DFT results

1. Sr3Zn4Ga2 in C2/m: r2SCAN Zn–Ga nearest-neighbor distance 2.62 Å, Sr–Zn nearest-neighbor distance 3.22 Å
2. La3RhIr2Sn3 in P-62m: r2SCAN C11 148 GPa, C12 83.7 GPa, C13 84.7 GPa, C33 170 GPa, C44 47.4 GPa
3. HgCd3Te4 in I-42m: r2SCAN+rVV10 shear modulus 13.5 GPa, Young's modulus 36.7 GPa, Poisson ratio 0.36, density ρ 6.28 g/cm³, modulus of hydrostatic compression 42.8 GPa, Ranganathan–Ostoja-Starzewski anisotropy index 1.1
4. Ni4Sb3As in P-6m2: r2SCAN electron occupation of the 4s subshell per arsenic atom 1.8, EF-referenced center of mass of the occupied As 4s partial DOS -11.46 eV, electron occupation of the 4p subshell per arsenic atom 3.7, EF-referenced center of mass of the occupied As 4p partial DOS -4.05 eV
5. Li5Ni4AlO10 in P1: r2SCAN+U me* (5° from [110]) 1.8 m_0, me* (8° from [1−1−1]) 6.4 m_0, me* (35° from [1−10]) 13 m_0
6. Li3Mg5GeBi3 in R3m: r2SCAN+rVV10 shifted to the HSE06 gap calculated blueshift of the absorption onset from the bandgap 0.21 eV, direct optical absorption onset E_onset at 10 μm⁻¹ 1.99 eV, α at 589 nm (direct transitions only) 18 per μm, ideal solar conversion efficiency of a 0.5 micron thick PV cell without phonon-assisted absorption 25.3 %
7. Pb2Cl3F in C2/m: r2SCAN+rVV10 mean Bader atomic volume of lead 23.2 Å³, mean Bader atomic volume of chlorine 32.0 Å³, mean Bader atomic volume of fluorine 15.8 Å³
8. RbRuBrCl6 in P1: r2SCAN+rVV10 EFG Vzz (Rb) -1.46 ×10²¹ V/m², EFG asymmetry parameter η at the Rb site 0.90, unsigned quadrupole coupling constant (QCC) of Rb 4.71 MHz, highest-frequency Rb NQR line 2.65 MHz, EFG Vzz (Ru) 13.4 ×10²¹ V/m², EFG asymmetry parameter η at the Ru site 0.11